{"compound": "gaseous NH2Cl", "system": "name: chloroamine", "method": "ωB97X-D3(BJ)", "harmonic wavenumber (mode 1 of 6 in ascending order) [cm-1]": 743, "harmonic wavenumber (mode 2 of 6 in ascending order) [cm-1]": 1058, "harmonic wavenumber (mode 3 of 6 in ascending order) [cm-1]": 1214, "harmonic wavenumber (mode 4 of 6 in ascending order) [cm-1]": 1621, "harmonic wavenumber (mode 5 of 6 in ascending order) [cm-1]": 3505, "harmonic wavenumber (mode 6 of 6 in ascending order) [cm-1]": 3596}
{"compound": "interstitial hydrogen near the interfaces of a Hf0.5Zr0.5O2/SiO2 bilayer dielectric on Si(001)", "system": "depth 6.5 Å in Si at interface 1 (top (001) Si face against SiO2), bonded to 2 Si in charge state +1 and to 1 Si in charge state -1", "method": "HSE", "remark": "one site in one model; its depth differs with its charge", "net spin moment (charge state +1) [μB]": 0.00, "length of the H atom's shortest bond, to Si (charge state +1) [Å]": 1.595, "intrinsic atomic orbital (IAO) charge of the H atom (charge state +1) [e]": -0.13}
{"compound": "ZnO", "space_group": "P63mc", "system": "Frank–Shockley partial, Burgers vector 1/6⟨2-203⟩, line along ⟨11-20⟩, fault plane (0001), lowest core structure found, dipole array with cores 13 Å apart", "method": "HSE06 on r2SCAN geometries", "remark": "this method missed its lab check", "highest filled level above the bulk valence band (over both cores, with a bulk gap of 2.54 eV) [eV]": 1.01, "lowest empty level above the bulk valence band (over both cores, with a bulk gap of 2.54 eV) [eV]": 2.27}
{"compound": "amorphous InGaZnO4 generated with a cooling rate of 3 K/ps", "system": "Ga atom (bonded to 5 O at 1.83 to 2.15 Å), quenched structure 1, no defects", "method": "r²SCAN", "remark": "such values missed their lab check; a learned potential made the glass", "quadrupole coupling C_Q of ⁷¹Ga [MHz]": 9.3, "field-gradient asymmetry η": 0.62}
{"compound": "gas-phase dissociative ionization e⁻ + ZnH(SMe) → ZnH + SMe⁺ + 2 e⁻", "method": "r2SCAN-D4//ωB97X-D3(BJ)", "remark": "not checked against measurements", "thermochemical threshold energy at 0 K [eV]": 12.34}
{"compound": "O vacancy near the amorphous HfO2/amorphous Al2O3 interface", "system": "0.1 Å into the amorphous Al2O3 from interface 1, total charge +1, reaction: H in the O vacancy → the vacancy + H on a nearby anion", "method": "r²SCAN", "remark": "one path at one site in one model; not checked against measurements", "forward barrier [eV]": 2.15, "reverse barrier [eV]": 0.05, "reaction energy (final less initial state) [eV]": 2.10}
{"compound": "reaction Ni(CH2CHCH)* → Ni* + CH2CHCH* on Al/Ni-terminated NiAl(110) precovered with 6.4 Al(CH3) per nm²", "system": "simulation cell of 0.94 nm² in the surface plane", "method": "RPBE//rev-vdW-DF2", "remark": "this method puts whole depositions too far uphill; the layer rearranges into a higher form than its reference, and a lower one may exist; an adsorbed state may be short-lived", "reaction energy (each species adsorbed separately) [eV]": 0.01}
{"compound": "gas-phase dissociative electron attachment e⁻ + RhMe2 → RhMe⁻ + CH3", "method": "r2SCAN-D4//ωB97X-D3(BJ)", "remark": "not checked against measurements", "thermochemical threshold energy at 0 K [eV]": 1.42}